Simulation summary

Q: What does DFT (LDA) give for In1 Sb1 Se1 Te2 in R3m?
A: The volume is 28.6 Å³ per atom.

Q: What does DFT-PBE give for an isolated sheet of CGT (isotropic in-plane strain of +1.2%)?
A: The electron affinity is 4.60 eV.

Q: What does PET-OMAD-S (machine-learned potential) give for Hf2 N5 Zr3 in R-3m (remark: without LO-TO splitting)?
A: The highest zone-center phonon frequency is 556 cm⁻¹.

Q: What does DFT-PBE give for Mo1 S8 Sn3 in R-3m?
A: The density of states within about 0.4 eV of the Fermi level is 0.483 states/eV per atom.

Task: estimate the PBE+D3 result for Ag3 O2 Rb1 in P-3m1 (remark: doubtful: it includes the strain energy of another functional's geometry).
Answer: formation energy -0.28 eV per atom

Task: estimate the DFT-PBEsol result for Bi3 Li2 Na1 S6 in C2/m (under biaxial strain of +3% in the (010) plane).
Answer: energy relative to the unstrained cell 9.852 meV/atom and mean in-plane stress, positive in tension 2.356 GPa

Task: estimate the AM05 result for C2 Si1 Ta1 Ti2 in P-6m2.
Answer: formation energy -0.82 eV per atom

Task: estimate the DFT (LDA) result for O3-type sodium thiochromite (remark: doubtful: it includes the strain energy of another functional's geometry).
Answer: formation energy -1.06 eV per atom

Q: What does HSE06@PBE give for Al1 Cd1 Ga3 Mg1 S8 in R3m?
A: The theoretical smallest direct gap is 2.459 eV.

Q: What does B3LYP give for Cd1 O2 Zn1 in Pmc21 (under biaxial strain of +0.75% in the (010) plane)?
A: The theoretical band gap is 1.95 eV.

Task: estimate the DFT-PBEsol result for tetragonal silver tetraiodomercurate(II) ((001) biaxial strain, ε_∥ = +2.4%, ε_⊥ = 0) (remark: doubtful).
Answer: mean electronic relative permittivity 5.786 and long-wavelength refractive index (mean over directions) 2.405

Task: estimate the DFT-PBEsol result for Ge2 N4 Si1 in Cc (under 8 GPa pressure).
Answer: longest distance from Ge to its first shell of neighbours 1.854 Å and change in volume -3.440 %

Task: estimate the DFT-PBEsol result for Cd1 O3 Zn2 in Imm2 (under biaxial strain of +0.75% in the (001) plane) (remark: without LO-TO splitting).
Answer: highest zone-center phonon frequency 525 cm⁻¹

Q: What does PBE+U give for Hg1 S2 Zn1 in P63mc (under 1.5 GPa pressure)?
A: The mean electron effective mass is 0.09 electron masses.

Task: estimate the MACE-MPA-0 (machine-learned potential) result for Cd2 Hg1 S2 Se1 in P3m1.
Answer: volume 27.9 Å³ per atom

Task: estimate the PET-MAD-S 1.6 (machine-learned potential) result for Ni1 Pd1 Si2 in Pmn21 (under biaxial strain of -1% in the (100) plane).
Answer: volume 13.4 Å³ per atom